Task: estimate the optB86b-vdW on r2SCAN geometries result for Ru dissolved in cubic TiC in Fm-3m (chemical potentials bounded by the elemental phases or spontaneous vacancy formation, competing compounds not considered) (remark: the same calculation in r2SCAN missed its lab check).
Answer: equilibrium activation energy for diffusion by the C vacancy mechanism, relative to its most stable site (Ti-rich limit) 4.88 eV and equilibrium Ea for C-vacancy-assisted diffusion from the ground-state site, C-rich 7.46 eV

Q: What does RPBE on r2SCAN geometries give for Cu dissolved in cubic ZrC in Fm-3m (chemical potentials bounded by the elemental phases or spontaneous vacancy formation, competing compounds not considered) (remark: the same calculation in r2SCAN missed its lab check)?
A: The equilibrium activation energy for diffusion by the C vacancy mechanism, relative to its most stable site (Zr-rich limit) is 2.69 eV and the equilibrium Ea for C-vacancy-assisted diffusion from the ground-state site, C-rich is 3.57 eV.

Q: What does RPBE on r2SCAN geometries give for dissolved Pt in TaC in Fm-3m (rich limits set by the pure elements or spontaneous vacancies, ignoring other compounds) (remark: the same calculation in r2SCAN missed its lab check)?
A: The equilibrium activation energy for diffusion by the C vacancy mechanism, relative to its most stable site (Ta-rich limit) is 3.00 eV and the equilibrium Ea for C-vacancy-assisted diffusion from the ground-state site, C-rich is 3.54 eV.